Computed values

1. hydroxylated α-Al2O3(0001), with 15.3 bridging OH per nm², surface O atom (bonded to H and 2 Al, and to Hf of the adsorbate; donating 2 H bonds to O; level with the adsorbate-free surface's top heavy atom; O-Al 1.85 to 2.06 Å, O-adsorbate Hf 2.30 Å) beside the adsorbed product of the step O-HfCl3* + H2O → O-HfCl2(OH)* + HCl (earlier: HfCl4 binds at O-H and loses Cl as HCl), coverage 0.73 per nm²: r²SCAN ΔSCF on r²SCAN+rVV10 geometries (remark: its lab check passed, but had no case like this; the product may have lower forms) oxygen 1s ionisation energy referred to the adsorbate-free surface's vacuum level after calibration against a single measured line 535.93 eV, O 1s relative binding energy (substrate line set to zero) 1.69 eV, initial-state component of the O 1s binding energy shift with respect to the substrate line 1.20 eV, final-state relaxation term in BE(O 1s) − BE(substrate O 1s) 0.49 eV
2. amorphous InGaZnO4, O atom (bonded to 4 Zn; 3.52 Å from the defect) at interstitial H (charge +1; as a hydroxyl; nearest metals Zn at 2.3 Å, Ga at 2.4 Å, Zn at 2.8 Å, In at 3.0 Å and Ga at 3.1 Å): r2SCAN meta-GGA (remark: not checked against measurements; a learned potential made the glass; the structure isn't a minimum in HSE06; includes a lasting rearrangement of the glass; without the cell's charged background, about 0.2 eV higher per unit of positive charge; with the core hole its sign may differ) O 1s binding energy shift in the initial-state approximation, relative to the O mean in the pristine film -0.01 eV, defect-induced initial-state shift in the O 1s binding energy of the same atom 0.21 eV
3. H(ads) on Ru(0001) predosed with H to 7.9 atoms per nm², cell cross-section 1.02 nm^2: optB88-vdW//rev-vdW-DF2 (remark: the same calculation in rev-vdW-DF2 missed its lab check on clean surfaces) reaction energy of formation from gaseous H2 -0.53 eV, coverage-induced change in adsorption energy from the clean surface (positive if weaker) 0.03 eV
4. bare (110)-oriented molybdenum surface, W atom (in ClW; bonded to Cl, and to 4 Mo of the surface) of reacted WCl5 (split into ClW (on Mo) and 4 × Cl (on Mo)), θ = 0.89 nm⁻²: PBEsol ΔSCF on r²SCAN+rVV10 geometries (remark: its lab check passed, but had no case like this; its calibration, in a metal, may not carry over; other products may be lower; less sure for a transition metal in a compound) EB(W 4f7/2) (EF = 0, calibrated to one experimental line) 30.97 eV